Computed values

Within DFT-r2SCAN, monoclinic Ag3 Ga2 Sr1 (space group C2/m) is found to have an unscreened Drude plasma energy of 4.51 eV, a lowest bare plasma energy over all polarisations of 3.87 eV, a lowest plasmon excitation energy of 8.48 eV, a −Re(ε)/Im(ε) at a wavelength of 633 nm of 1.4, a solar absorptivity of the opaque material of 27 % and a T_lum (film thickness 10 nm) of 39 %.
Within r2SCAN + SOC, triclinic C₉H₁₀AsNO₄ (space group P1̄) is found to have a valence-band spin-splitting energy of 0.00 meV, a valence-band spin-splitting constant of 0.00 eV Å, a spin splitting of the conduction band of 0.00 meV and a linear spin-splitting coefficient of the conduction band of 0.00 eV Å.
Within DFT-r2SCAN, orthorhombic Au2 Ni1 Pd3 (space group Cmmm) is found to have a volume of 15.2 Å3/atom.
trigonal Cl6 Cs1 Th1 Tl1 (space group P3̄1c) was studied in r2SCAN+rVV10, where its 5f orbital population per Th atom (occupied states) equals 0.6, its centroid of the occupied Th 5f PDOS (E_VBM = 0) equals -1.10 eV, its 3p orbital population per Cl atom (occupied states) equals 5.5 and its centroid of the occupied Cl 3p PDOS (E_VBM = 0) equals -1.38 eV.
cubic aluminum niobate (space group F4̄3m) was studied in r2SCAN + SOC, where its valence-band spin-splitting energy equals 0.00 meV, its spin splitting of the conduction band equals 6 meV and its linear spin-splitting coefficient of the conduction band equals 0.09 eV Å.
monoclinic Cl4 Cr1 Cs2 F2 (space group C2/m) was studied in r2SCAN+U+rVV10, where its mean Bader effective charge Q_B of Cs equals 0.89 e, its mean Bader effective charge Q_B of Cr equals 2.00 e, its mean Bader effective charge Q_B of Cl equals -0.61 e and its mean Bader effective charge Q_B of F equals -0.66 e.
Within r2SCAN+rVV10, triclinic C₁₈H₂₆N₄O₁₀S₂ (space group P1̄) is found to have a distance between the nearest hydrogen and oxygen atoms of 0.97 Å, a distance between the nearest hydrogen and nitrogen atoms of 1.02 Å, a distance between the nearest carbon and hydrogen atoms of 1.08 Å, a distance between the nearest carbon and nitrogen atoms of 1.34 Å, a nearest-neighbour C–C distance of 1.36 Å and a distance between the nearest oxygen and sulfur atoms of 1.46 Å.
trigonal Ag2 F6 Pd1 (space group P3̄1m) was studied in DFT-r2SCAN, where its effective mass of electrons equals 1.70 m_0.
Mg4NiPt2 (space group R-3m) was studied in DFT-r2SCAN, where its worst-axis resistivity scaling figure of merit ρ_0 × λ equals 17.0 ×10⁻¹⁶ Ω m².
Within DFT-r2SCAN, orthorhombic Ga2 Sn3 Sr3 (space group Cmcm) is found to have a 5p orbital population per Sn atom (occupied states) of 3.3 and a band center ε_5p − E_F of occupied Sn states of -2.33 eV.
Within DFT-r2SCAN, tetragonal C1 Si2 Ti2 Y2 (space group I4/mmm) is found to have a μ_Y of 0.11 μB, a μ_Ti of 0.34 μB, a μ_Si of -0.05 μB and a μ_C of -0.07 μB.
Within r2SCAN+U+rVV10, tetragonal Br7 Mn1 Rb3 (space group P4/mbm) is found to have a mean Bader effective charge Q_B of Rb of 0.87 e, a mean Bader effective charge Q_B of Mn of 1.44 e and a mean Bader effective charge Q_B of Br of -0.58 e.